Simulation summary

Formula & Space group & Case & Method & Calculated band gap Eg [eV] & expt. \\
\hline
CdO & Pm-3m & at 6 GPa & HSE & 0.00 & CdO (Fm-3m) at ambient pressure: optical gap 2.1 eV (mostly optical data, may exceed electronic gap) \\
HgZn6Se7 & R3m & - & HSE & 1.29 & - \\